We ran r2SCAN+rVV10 on a cubic SiGe(110)/orthorhombic Sb2S3(100) stack and found that its work of separation is 1.04 J/m², its shortest distance across is 2.14 Å and its interface dipole is 0.15 eV. We ran r2SCAN on La in place of Ti at the interface of TiSi(111) on Si(001) (1.12×10¹⁴ per cm²) (remark: an idealized interface; this method failed its lab check) and found that its segregation energy (from the interior of TiSi) is -3.00 eV and its shift of the electron barrier (doped less clean) is -0.02 eV. We ran r2SCAN+rVV10 with HSE06 band edges on the trigonal AgScSe2(10-12)/cubic Li3Sb(111) interface and found that its valence offset (film less substrate) is -1.00 eV and its conduction offset (film less substrate) is -0.68 eV. When Au2Bi on 4H-SiC(000-1) is calculated with r2SCAN with HSE06 band edges (remark: this method failed its lab check), the electron barrier is 1.04 eV and the hole barrier is 2.09 eV.